With r²SCAN, we obtain for Al solute at the (101̄2)[12̄10] symmetrical tilt grain boundary in hcp Ru (0.69 nm² per solute atom) (remark: this method missed its lab check) a segregation energy from a substitutional site in bulk Ru (negative if bound) (most stable site) of -0.59 eV.
With RPBE, we obtain for Al solute at the Ru(0001)∥bcc-Ta(110) CSL interface (areal solute density 1/0.76 nm⁻², commensurate 6:5 surface cells, θ = 19.5°, ε(Ta) = 0.2%, -1.8%) (remark: not checked against measurements; an idealized interface, with no sites tried inside the Ta) a segregation energy from a substitutional site in bulk Ru (negative if bound) (most stable site) of -0.27 eV.
Calculations on Co at the coincidence interface of Ru(0001) with two sheets of graphene (one solute atom per 0.82 nm², matched at 13:16 surface cells, rotated by 13.9°, graphene strained by -1% and -1%) with r²SCAN+rVV10 (remark: not checked against measurements; an idealized interface, with no sites tried inside the graphene) yield a segregation energy from a substitutional site in bulk Ru (negative if bound) (most stable site) of -0.57 eV.
With RPBE, we obtain for Ti at the coincidence boundary between Ru (0001) and WC-prototype TaN (0001) terminated by Ta (one impurity atom per 1.01 nm², near-coincidence match of 16:13 surface cells, in-plane rotation 13.9°, misfit accommodated by straining TaN 2.2% and 2.2%) (remark: not checked against measurements; an idealized interface, with no sites tried inside the TaN) a segregation energy from a substitutional site in bulk Ru (negative if bound) (most stable site) of -0.20 eV.
With r²SCAN, we obtain for Si at the coincidence interface of Ru(0001) with Si-terminated 3C-SiC(111) (substituting for Ru 1.2 Å from the interface plane, one solute atom per 0.76 nm², matched at 4:3 surface cells, rotated by 30°, SiC strained by 1.4% and 1.4%) (remark: not checked against measurements; an idealized interface, with no sites tried inside the SiC) a segregation energy from a substitutional site in bulk Ru (negative if bound) of -0.37 eV.
Calculations on Si at the coincidence interface of Ru(0001) with β-Si3N4(0001) (substituting on the most compressed Ru site, one solute atom per 1.58 nm², matched at 25:3 surface cells, rotated by 30°, Si3N4 strained by 2.6% and 2.6%) with r²SCAN (remark: not checked against measurements; an idealized interface, with no sites tried inside the Si3N4) yield a segregation energy from a substitutional site in bulk Ru (negative if bound) of -0.19 eV.
Calculations on Mo segregant at the Ti-terminated Ru(0001)/TiN(111) coincidence interface (one impurity atom per 1.01 nm², near-coincidence match of 16:13 surface cells, in-plane rotation 13.9°, misfit accommodated by straining TiN 0.3% and 0.3%) with r²SCAN (remark: not checked against measurements; an idealized interface, with no sites tried inside the TiN) yield a segregation energy from a substitutional site in bulk Ru (negative if bound) (most stable site) of -0.11 eV.
Calculations on Al at the coincidence interface of Ru(0001) with Al-terminated α-Al2O3(0001) (substituting for Ru 1.0 Å from the interface plane, one solute atom per 0.76 nm², matched at 3:1 surface cells, rotated by 30°, Al₂O₃ strained by -1.6% and -1.6%) with r²SCAN (remark: not checked against measurements; an idealized interface, with no sites tried inside the Al2O3; the cell's two interfaces act on each other across the thin layer) yield a segregation energy from a substitutional site in bulk Ru (negative if bound) of -0.67 eV.
With r²SCAN, we obtain for titanium at the coincidence-lattice interface between Ru(0001) and the O-terminated (0001) face of α-quartz SiO₂ (on the highest-compression Ru site, 1 solute per 0.82 nm², 13:4 surface-cell ratio, 13.9° in-plane rotation, SiO₂ under -0.9% and -0.9% strain) (remark: not checked against measurements; an idealized interface, with no sites tried inside the SiO2; a lower, rearranged form isn't counted) a segregation energy from a substitutional site in bulk Ru (negative if bound) of -1.94 eV.